Computed values

formula, space group, case, theory, remark, result
VOCl (vanadium oxymonochloride), Pmmn, -, LDA, -, net magnetic moment 0.67 μB/atom
Si3C, Pmn2_1, "(1 0 0) facet, t_film = 5.0 Å", PBEsol, -, work function 4.55 eV
covellite cupric sulfide, -, "(0001) facet, t_film = 13.7 Å", BLYP, -, calculated band gap 0.00 eV
YThN2, P4/mmm, -, LDA, -, density of states within about 0.4 eV of the Fermi level 0.258 states/eV per atom; energy of mixing from ThN and YN in the Fm-3m structure 25.28 meV/atom
NbC, -, "(001) film, about 11 Å thick, with Hf for the outermost Nb", PBEsol, -, work function 3.42 eV
ordered AlSe0.5S0.5, Pmn2_1, "(1 0 0) facet, t_film = 7.5 Å", r2SCAN, -, ionization energy 5.48 eV
calcium dicarbide-II, C2/c, "(0 1 0) facet, t_film = 4.1 Å", PBEsol, -, electron affinity 2.57 eV
NbMo3S8, P-6m2, "neutral S vacancy (site 1 of 4), supercell of 36 atoms", PBE+D3(BJ), -, mean outward shift of the defect site's first shell of neighbours 0.010 Å; largest shift of a host atom 0.072 Å
ordered Ge1.5Si1.5N4, R3, "neutral N self-interstitial, supercell of 28 atoms", LDA, -, calculated widest gap near the Fermi level 1.065 eV; calculated gap between filled and empty levels 0.241 eV
HfWVIrO8, Pmmm, -, PBE, doubtful: it includes the strain energy of another functional's geometry, formation energy -2.02 eV/atom
4H-barium ruthenium trioxide, -, "neutral Ru vacancy, supercell of 40 atoms", PBEsol, doubtful, density of states within about 0.4 eV of the Fermi level 0.620 states/eV per atom
Ba2HfZrO6, P4/mmm, "neutral Zr vacancy, supercell of 40 atoms", PBEsol, doubtful, net spin moment of the cell 0.011 μB; largest spin moment on one atom 0.001 μB